Calculated properties

Compound & Symmetry & Functional & Electrons per atom (filled shells, Co 3d) & Band centre from the Fermi level (filled shells, Co 3d) [eV] & Electrons per atom (filled shells, Rh 4d) & Band centre from the Fermi level (filled shells, Rh 4d) [eV] & Electrons per atom (filled shells, Al 3p) & Band centre from the Fermi level (filled shells, Al 3p) [eV] \\
\hline
intermetallic Co3RhAl4 & P4/mmm & r²SCAN & 8.1 & -1.89 & 8.5 & -3.38 & 2.3 & -4.37 \\